Q: What does r2SCAN+U+rVV10 give for Al2VCl8 (space group C2/c, #15) (at 300 K)?
A: The median mean free path (MFP) of heat-conducting phonons is 9.4 nm, the median phonon group velocity (heat-carrying modes) is 1.8 km s⁻¹ and the median lifetime of heat-carrying phonons is 4.8 ps.